Calculated properties

(110)-oriented Y4RuNi3 surface (P4/mmm), t_film = 9.5 Å; r2SCAN+rVV10 (remark: doubtful: it includes the strain energy of another functional's geometry); γ_surf: 1.5 J/m^2
(100)-oriented SnGeO4 surface (Pmmm), t_film = 7.6 Å; TPSS (remark: doubtful: it includes the strain energy of another functional's geometry); γ_surf: 1.8 J/m^2
Zr3Co2PdAl3 (P-62m), (10-10) surface, 18.0 Å film; LDA (remark: doubtful: it includes the strain energy of another functional's geometry); γ_surf: 2.4 J/m^2
(11-20)-oriented TiV2C2 surface (R-3m), t_film = 5.9 Å; HSE03 (remark: doubtful: it includes the strain energy of another functional's geometry); γ_surf: 3.5 J/m^2
BeZnS2 (Cm), (010) surface, 5.4 Å film; HISS (remark: doubtful: it includes the strain energy of another functional's geometry); γ_surf: 0.6 J/m^2
(001)-oriented ZnTa2O6 surface (P42/mnm), t_film = 18.3 Å; PET-OMat-S (machine-learned potential); γ_surf: 1.6 J/m^2
(11-20)-oriented Cd3ZnS2Te2 surface (P3m1), t_film = 8.5 Å; HSE06; γ_surf: 0.2 J/m^2
(11-20)-oriented CaY3 surface (P-6m2), t_film = 5.4 Å; r2SCAN; γ_surf: 0.9 J/m^2
(110)-oriented Ta2Se3 surface (P21/m), t_film = 8.9 Å; MACE-MPA-0 (machine-learned potential); γ_surf: 1.0 J/m^2
(11-20)-oriented Pb3CdTe4 surface (R-3m), t_film = 9.0 Å; HSE06; γ_surf: 0.2 J/m^2
(100)-oriented BaScSn surface (P4/nmm), t_film = 9.9 Å; HSE06 (remark: doubtful: it includes the strain energy of another functional's geometry); γ_surf: 0.8 J/m^2
(100)-oriented Rb3Mn2Br7 surface (I4/mmm), t_film = 7.9 Å; HSE06 (remark: not the ground state); γ_surf: 0.1 J/m^2
(010)-oriented CuCdAlS3 surface (Cm), t_film = 7.6 Å; vdW-DF2 (remark: doubtful: it includes the strain energy of another functional's geometry); γ_surf: 0.6 J/m^2
(010)-oriented MgCdO2 surface (Pmmn), t_film = 9.0 Å; HSE06; γ_surf: 0.7 J/m^2
(010)-oriented Sr2ZnPBi surface (P21/m), t_film = 8.9 Å; PBEsol; γ_surf: 0.8 J/m^2
Sc2CuGa2 (P4/mbm), (100) surface, 6.4 Å film; r2SCAN; γ_surf: 1.6 J/m^2
(010)-oriented Ba2CaTaO6 surface (C2/m), t_film = 11.9 Å; HSE06 (remark: doubtful: it includes the strain energy of another functional's geometry); γ_surf: 1.0 J/m^2
(110)-oriented TaWSi4 surface (P4/mmm), t_film = 9.1 Å; MS0 (remark: doubtful: it includes the strain energy of another functional's geometry); γ_surf: 2.5 J/m^2
Cu2ZnSiSSe3 (Cm), (010) surface, 11.5 Å film; HSE06; γ_surf: 0.5 J/m^2
ScAu3 (Pmmn), (100) surface, 7.2 Å film; PBEsol; γ_surf: 1.2 J/m^2
(010)-oriented Pb3SnSSe3 surface (Cm), t_film = 10.6 Å; HSE12+SOC (remark: doubtful: it includes the strain energy of another functional's geometry); γ_surf: 0.3 J/m^2
(101)-oriented Mg2Rh2Zn surface (P4/mbm), t_film = 13.2 Å; PBEsol; γ_surf: 1.7 J/m^2
(11-20)-oriented Sr2AsCl surface (R-3m), t_film = 8.9 Å; LDA; γ_surf: 0.9 J/m^2
TaPd5Al4 (P4/mmm), (110) surface, 4.2 Å film; PET-OMat-S (machine-learned potential); γ_surf: 1.4 J/m^2